Simulation summary

## HfO2 (space group Pca21), Ti on Hf's site
HSE06 hybrid DFT results
total magnetization for charge state q = +1: 1 Bohr magnetons
total magnetization for charge state q = 0: 0 Bohr magnetons
total magnetization for charge state q = -1: 1 Bohr magnetons
total magnetization for charge state q = -2: 2 Bohr magnetons